rev-vdW-DF2 run on transition state for diffusion of N into the Si/Ti-terminated C54-TiSi2(131) surface, axes a < b < c, 1.4 N atoms/nm², between its most stable site up to 2.15 Å deep and that 2.15 to 4.3 Å deep finished: vertical position of N above the clean surface's outermost atoms = -3.29 Å, d_min(N–Si) = 1.87 Å, d_min(N–Ti) = 1.91 Å, Bader net atomic charge Q(N) = -1.81 e
rev-vdW-DF2 run on N adatom on the mixed Ni/Si-terminated NiSi(010) surface, axes b < a < c, the most weakly bound atom of an adsorbed layer of 10.4 N atoms/nm² (6 per cell), with the others left on the surface, most stable site finished: vertical position of N above the clean surface's outermost atoms = 0.01 Å, d_min(N–Si) = 1.74 Å, d_min(N–Ni) = 1.83 Å, distance from N to its nearest N neighbor in the adlayer = 2.87 Å, Bader net atomic charge Q(N) = -1.82 e
rev-vdW-DF2 run on N at a subsurface interstitial site of Pt(111), least strongly bound atom of the N adlayer (10.6 nm⁻², 5 per cell), lowest-energy site at a depth of up to 2.15 Å, other adatoms remaining on the surface finished: vertical position of N above the clean surface's outermost atoms = -1.47 Å, d_min(N–Pt) = 1.93 Å, distance from N to its nearest N neighbor in the adlayer = 3.35 Å, Bader net atomic charge Q(N) = -0.63 e